Computed values

Formula  Case  Theory  Remark  C_Q (e²qQ/h) of ⁶⁷Zn [MHz]
InGaZnO₄ (amorphous, low density, 5.53 g/cm³)  Zn atom (bonded to 4 O; 3.66 Å from the defect) at an O vacancy holding one H (charge +1; as H on metal; the missing O was bonded to 2 In and 1 Zn; nearest metals In at 1.9 Å, In at 2.0 Å, In at 3.2 Å, Zn at 3.4 Å and In at 3.4 Å)  LAK on r²SCAN geometries  such values missed their lab check; a learned potential made the glass; includes a lasting rearrangement of the glass; the sign means little, as η is near 1  -10.8